Calculated properties

a-InGaZnO4, In atom (neighbours O at 2.15, 2.18, 2.19, 2.28, 2.29 and 2.34 Å; nearest metal Ga at 3.28 Å; 4.48 Å from the defect) at an O vacancy holding two H (charge +1; as one H on metal and a hydroxyl; the missing O was bonded to 1 In and 2 Ga; nearest metals Ga at 2.0 Å, Ga at 2.2 Å, In at 2.3 Å, Zn at 2.9 Å and Zn at 3.0 Å); LAK on r²SCAN geometries (remark: a learned potential made the glass; it may ionize in a larger cell; this form is never the stable one in HSE06); local s spin magnetization inside the PAW sphere 0.005 electrons; α minus β p-electron population in the atom's PAW sphere 0.000 electrons; on-site d spin population (PAW sphere) 0.000 electrons